Simulation summary

When a freestanding (100)-oriented tetragonal HfO2 (P42/nmc) thin film with a thickness of 8 cation layers (indexed to lattice parameters 3.6, 3.6 and 5.2 Å, both faces N-substituted, each with 1 × (2 N for 3 O) per 37 Å² cell) is calculated with HSE06 on r2SCAN+rVV10 geometries (remark: not checked against measurements; it may have no barrier to the lower form; only metastable), the specific surface energy (mean of both faces, relative to the crystal and free NH3 and H2O at 0 K) is 3.21 J m-2, the excess energy over the bulk monoclinic (P21/c) polymorph and free NH3 and H2O molecules at 0 K is 1075.3 meV per cation and the magnitude of the vacuum potential step across the slab is 0.00 eV.
When a Pbcn Hf0.5Zr0.5O2 (010) slab in vacuum (2 cation layers) (pristine surface, alternating planes of hafnium and zirconium, indexed using lattice parameters 4.9, 5.7 and 5.2 Å) is calculated with LDA on r2SCAN+rVV10 geometries (remark: not checked against measurements; it may have no barrier to the lower form; only metastable), the specific surface energy (mean of both faces) is 2.53 J m-2, the energy with respect to the bulk monoclinic (P21/c) phase is 2228.8 meV per cation and the magnitude of the vacuum potential step across the slab is 0.29 eV.
When the (02-21) Ni2Al3 surface (P-3m1, trigonal) (outer planes as cut: Al2/Al/Ni/Ni at depths of 0.0/0.1/0.8/0.9 Å, axes: 4.0 × 4.0 × 4.9 Å) is calculated with RPBE//rev-vdW-DF2 (remark: not checked against measurements), the specific surface energy (at mid-range chemical potentials) is 1.68 J m-2.
We ran optB88-vdW//rev-vdW-DF2 on the (111) titanium monosilicide surface (Pnma, orthorhombic) (outer planes as cut: Si/Ti/Si/Ti at depths of 0.0/0.6/0.8/1.0 Å, axes: 6.5 × 3.6 × 5.0 Å) (remark: not checked against measurements) and found that its specific surface energy is 1.98 J m-2.
We ran r2SCAN on r2SCAN+rVV10 geometries on a freestanding (111)-oriented ZrO2 thin film 2 cation layers thick, cut from the ferroelectric orthorhombic Pca2_1 phase (P ∥ c, 4 H2O(ads) per face and 1 H⁺ transferred (+ face → − face) per 46 Å² cell) (remark: not checked against measurements) and found that its specific surface energy (mean of both faces, relative to the crystal and free H2O at 0 K) is -0.33 J m-2, its E_form from bulk monoclinic P21/c and free molecular H2O at 0 K is -182.3 meV per cation, its parent bulk phase energy with the monoclinic (P21/c) bulk set to zero is 50.0 meV per cation and its energy change per cell on H2O uptake, relative to the bare film (negative if favourable) is -8.885 eV.
When the (0001) dipalladium silicide surface (P-62m, hexagonal) (outer planes as cut: Pd3Si/Pd3Si2/Pd3Si/Pd3Si2 at depths of 0.0/1.7/3.5/5.2 Å) is calculated with r2SCAN+rVV10//rev-vdW-DF2 (remark: not checked against measurements), the specific surface energy (at mid-range chemical potentials) is 2.01 J m-2.
We ran rev-vdW-DF2 on the (100) hafnium monosilicide surface (Pnma, orthorhombic) (outer planes as cut: Si/Si/Hf/Hf at depths of 0.0/0.6/1.5/2.5 Å, axes: 6.9 × 3.8 × 5.2 Å) (remark: not checked against measurements) and found that its specific surface energy (at mid-range chemical potentials) is 2.20 J m-2, its specific surface energy (Si-poor limit) is 2.53 J m-2 and its specific surface energy (Si-rich limit) is 1.88 J m-2.
We ran r2SCAN+rVV10 on a free-standing (001) film of 6 cation layers cut from brookite (Pbca) TiO2 (indexed on a 9.2 × 5.4 × 5.1 Å cell, with 1 × (O replaced by 2 F) on each face per 50 Å² cell) (remark: not checked against measurements) and found that its specific surface energy (mean of both faces, relative to the crystal and free HF and H2O at 0 K) is 0.69 J m-2, its energy of the exchange reaction between the bare film and HF, evolving H2O, per O replaced by 2 F (negative if exothermic) is -2.223 eV, its magnitude of the vacuum potential step across the slab is 0.00 eV and its Δ(E_vac − E_VBM) relative to the bare film (bulk VBM, mean of the two faces) is 0.31 eV.
When the (210) surface of Al3Sc (Pm-3m) (outer planes as cut: Al2/AlSc/Al2/AlSc at depths of 0.0/0.9/1.8/2.7 Å) is calculated with optB88-vdW//rev-vdW-DF2 (remark: not checked against measurements), the specific surface energy (at mid-range chemical potentials) is 1.52 J m-2.
When the (0001) elemental ruthenium surface (P6_3/mmc, hexagonal) (unreconstructed surface) is calculated with LDA on rescaled PBEsol geometries (remark: not checked against measurements), the specific surface energy is 3.19 J m-2.
We ran optB88-vdW//rev-vdW-DF2 on the (001) surface of RhSi (Pnma) (outer planes as cut: Si/Si/Rh/Rh at depths of 0.0/0.7/1.7/2.3 Å, axes: 5.6 × 3.1 × 6.4 Å) (remark: not checked against measurements) and found that its specific surface energy (at mid-range chemical potentials) is 2.18 J m-2.
When the (2 1 -3) surface of MoSi2 (C11b structure, unreconstructed, vicinal to (110)) is calculated with DFT-PBEsol (remark: not checked against measurements), the specific surface energy is 2.71 J m-2.